Computed values

| compound | space group | system | method | true shear stress (at 1.4% shear strain) [GPa] | true shear stress (at 3.5% shear strain) [GPa] | true shear stress (at 7% shear strain) [GPa] | true shear stress (at 10.5% shear strain) [GPa] | true shear stress (at 14% shear strain) [GPa] | true shear stress (at 17.5% shear strain) [GPa] |
|---|---|---|---|---|---|---|---|---|---|
| MgO | Fm-3m, No. 225 | under (001)[110] shear, all other stress components relaxed | RPBE | 1.93 | 4.80 | 9.39 | 13.5 | 16.9 | 19.4 |